Zr2I4BrCl (space group Pm)
functional: HSE06+D3
ρ$_{calc}$: 4.339 g cm⁻³
average nearest-neighbor distance: 2.737 Å
average distance from Cl to its 2 nearest neighbors: 2.525 Å
average distance from Br to its 2 nearest neighbors: 2.668 Å

Nb1 S2 Se2 Sn2 Te2 (space group Cm)
functional: r2SCAN+D3(BJ)
ρ$_{calc}$: 5.469 g cm⁻³
average nearest-neighbor distance: 2.616 Å
a-axis length: 14.20 Å
b lattice parameter: 3.792 Å
cell length c: 9.443 Å
lattice parameter β (conventional cell): 105.4 deg

In3Au6BiSb2 (space group Cm)
functional: DFT-r2SCAN
ρ$_{calc}$: 11.59 g cm⁻³
average nearest-neighbor distance: 2.818 Å
a-axis length: 7.174 Å
b lattice parameter: 12.35 Å
cell length c: 6.839 Å
lattice parameter β (conventional cell): 110.6 deg

Ge2 Se1 Te1 (space group P4/mmm)
functional: r2SCAN+rVV10
ρ$_{calc}$: 6.069 g cm⁻³
average nearest-neighbor distance: 2.886 Å
average distance from Te to its 6 nearest neighbors: 2.887 Å
average distance from Se to its 6 nearest neighbors: 2.887 Å

Sn2 Te6 Ti1 (space group P$\bar{3}$1m)
functional: rev-vdW-DF2
ρ$_{calc}$: 6.375 g cm⁻³
average nearest-neighbor distance: 2.845 Å
a-axis length: 7.358 Å
average distance from Te to its 3 nearest neighbors: 2.956 Å

Nb1 Ta1 Zn2 (space group P4mm)
functional: DFT-r2SCAN
ρ$_{calc}$: 10.10 g cm⁻³
average nearest-neighbor distance: 2.758 Å
average distance from Ta to its 10 nearest neighbors: 2.809 Å
average distance from Nb to its 10 nearest neighbors: 2.811 Å

Hf5 Ni4 Ti1 Zn2 (space group I4/mmm)
functional: DFT-r2SCAN
ρ$_{calc}$: 11.32 g cm⁻³
average nearest-neighbor distance: 2.717 Å
a-axis length: 4.457 Å
cell length c: 19.28 Å
average distance from Ti to its 14 nearest neighbors: 2.862 Å
average distance from Hf to its 14 nearest neighbors: 2.944 Å

Co4 Hf1 Li6 Ti5 (space group Amm2)
functional: DFT-r2SCAN
ρ$_{calc}$: 4.832 g cm⁻³
average nearest-neighbor distance: 2.493 Å
a-axis length: 5.801 Å
b lattice parameter: 11.97 Å
cell length c: 6.882 Å
average distance from Hf to its 12 nearest neighbors: 2.815 Å

Mo1 Nb1 Pt2 Si6 W1 (space group Cm)
functional: DFT-r2SCAN
ρ$_{calc}$: 9.721 g cm⁻³
average nearest-neighbor distance: 2.501 Å
a-axis length: 8.848 Å
b lattice parameter: 3.323 Å
cell length c: 11.15 Å
lattice parameter β (conventional cell): 103.9 deg

Ba2Zn2Se3S (space group Pm)
functional: DFT-PBEsol
ρ$_{calc}$: 4.232 g cm⁻³
average nearest-neighbor distance: 2.603 Å
a-axis length: 7.073 Å
b lattice parameter: 5.248 Å
cell length c: 7.136 Å
lattice parameter β (conventional cell): 92.61 deg

As3 Bi2 La6 Sb1 (space group C2)
functional: DFT-PBEsol
ρ$_{calc}$: 7.020 g cm⁻³
average nearest-neighbor distance: 3.087 Å
a-axis length: 7.740 Å
b lattice parameter: 13.42 Å
cell length c: 7.734 Å
lattice parameter β (conventional cell): 109.8 deg

Ga6 Ge5 La3 Si1 (space group R3)
functional: DFT-r2SCAN
ρ$_{calc}$: 5.997 g cm⁻³
average nearest-neighbor distance: 2.654 Å
a-axis length: 7.591 Å
cell length c: 20.41 Å
average distance from Ge to its 4 nearest neighbors: 2.578 Å
average distance from Si to its 4 nearest neighbors: 2.523 Å

Na1 S1 Sb1 Se1 (space group P2/m)
functional: DFT-HSE06
ρ$_{calc}$: 4.385 g cm⁻³
average nearest-neighbor distance: 2.831 Å
a-axis length: 6.969 Å
b lattice parameter: 4.023 Å
cell length c: 7.290 Å
lattice parameter β (conventional cell): 108.6 deg

Bi2 Pt1 Ru1 Ti2 (space group I$\bar{4}$2d)
functional: DFT-HSE06
ρ$_{calc}$: 11.04 g cm⁻³
average nearest-neighbor distance: 2.685 Å
a-axis length: 6.253 Å
cell length c: 12.46 Å
average distance from Pt to its 8 nearest neighbors: 2.731 Å

Pb1 Si1 Zn1 (space group F$\bar{4}$3m)
functional: DFT-r2SCAN
ρ$_{calc}$: 7.054 g cm⁻³
average nearest-neighbor distance: 2.843 Å
average distance from Zn to its 4 nearest neighbors: 2.843 Å
average distance from Pb to its 4 nearest neighbors: 2.843 Å

NiPt3Ag5 (space group Imm2)
functional: DFT-r2SCAN
ρ$_{calc}$: 13.79 g cm⁻³
average nearest-neighbor distance: 2.709 Å
a-axis length: 3.928 Å
b lattice parameter: 8.498 Å
cell length c: 8.539 Å
average distance from Ni to its 12 nearest neighbors: 2.782 Å